Computed values

Calculations on Li$_5$Cl$_4$Br (No. 166) with r2SCAN+D4 yield a calculated energy band gap of 6.20 eV.

With GW (G0W0@PBEsol), we obtain for Mg4ZrN4 (P-43m) (+1.5% biaxial strain in the (001) plane, other dimensions held) a calculated energy band gap of 3.17 eV.

Calculations on a sheet of SnGeBi4Te8 with HSE06 yield a calculated energy band gap of 0.38 eV.

Calculations on TaCrC$_2$ (No. 123) (constrained to the TaMoC$_2$ lattice) with PBE yield a calculated energy band gap of 0.00 eV.

Calculations on InAl7N8 (P4/mmm) with HSE06@PBE yield a calculated energy band gap of 3.59 eV.

With GW (G0W0@PBEsol), we obtain for YTaO$_4$ (No. 119) a calculated energy band gap of 4.07 eV. In experiments on YTaO4 (phase not stated), the optical gap is 5.1 eV (undoped, absorption and luminescence spectra).

With GLLB-SC, we obtain for NaTaO3 (Pnma) a calculated energy band gap of 4.65 eV. As measured, it has a band gap of 4.0 eV (perovskite, powder, solid-state synthesis at 850 °C).

Calculations on HfMoN$_2$ (No. 187) (+0.8% strain applied along the [1$\bar{1}$00] axis) with r2SCAN yield a calculated energy band gap of 0.00 eV.

Calculations on ZrSiO$_4$ (No. 65) with PBE yield a calculated energy band gap of 1.40 eV. In the lab, ZrSiO4 (amorphous) shows a band gap of 6.0 eV.

Calculations on Bi$_3$AlO$_6$ (No. 146) (+1.5% (0001) biaxial strain) with PBE0@PBE yield a calculated energy band gap of 4.07 eV.

With PBE, we obtain for MgHg2Zn2O5 (C2/m) a calculated energy band gap of 0.00 eV.

With B3LYP, we obtain for cubic perovskite BaTiO$_3$ a calculated energy band gap of 3.36 eV. In the lab, it shows a band gap of 3.41 eV (thermal gap from high-temperature equilibrium conductivity (above 600 C), conductivity minimum vs PO2).

With optB88-vdW, we obtain for InGa$_3$Al$_2$N$_6$ (No. 8) (biaxially strained by +2% in the (001) plane, cell otherwise fixed) a calculated energy band gap of 1.49 eV.

With RPBE, we obtain for Sn$_2$C$_3$Si$_3$ (No. 156) a calculated energy band gap of 0.00 eV.

With PBEsol, we obtain for Fe$_2$CoNi (No. 225) (at 12 GPa) a calculated energy band gap of 0.00 eV.

With HSEsol, we obtain for GeSb$_2$Te$_4$ (No. 119) a calculated energy band gap of 0.00 eV.

Calculations on Sn$_2$GeSi$_5$ (No. 6) with r2SCAN+rVV10 (remark: doubtful: the gap is so narrow that the bands may be crossed or inverted) yield a calculated energy band gap of 0.11 eV.

Calculations on Mo$_4$Se$_7$S (No. 8) with PBEsol yield a calculated energy band gap of 0.68 eV.

With GW (G0W0@PBEsol), we obtain for YNbO$_4$ (No. 115) a calculated energy band gap of 2.97 eV. In the lab, YNbO4 (C2/c) shows a band gap of 4.1 eV.

With HSE06, we obtain for SnGeSi$_2$O$_8$ (No. 44) (-2% (010) biaxial strain) a calculated energy band gap of 5.21 eV.

Calculations on BaPbV2Se6 (P-6m2) (at 6 GPa) with PW91 yield a calculated energy band gap of 0.00 eV.

With PBE+D3(BJ), we obtain for Sn$_2$SiGeO$_8$ (No. 47) (-1% (001) biaxial strain) a calculated energy band gap of 1.28 eV.

Calculations on Cs$_2$Tl$_2$Br$_3$Cl$_3$ (No. 42) (-1.6% strain applied along the [010] axis) with PBEsol yield a calculated energy band gap of 0.21 eV.

With PBE, we obtain for wurtzite BN (biaxially strained by +1.6% in the (11$\bar{2}$0) plane, cell otherwise fixed) a calculated energy band gap of 5.27 eV. Experiment gives unstrained BN (hexagonal, P63/mmc) a band gap of 6.4 eV (approximate).